Calculated properties

Calculations on Mn$_2$FeCl$_6$ (Pnnm) (element: Mn) with r²SCAN+U+V yield an average U value from linear response theory with r²SCAN of 4.67 eV and an average metal–ligand intersite Hubbard V from linear response (r2SCAN) of 0.15 eV.
Calculations on Gd$_3$N$_2$Br$_3$ (P2$_1$/m) with r²SCAN+rVV10 yield a ρ of 6.48 g cm⁻³ and a cohesive energy per atom of 5.35 eV/atom.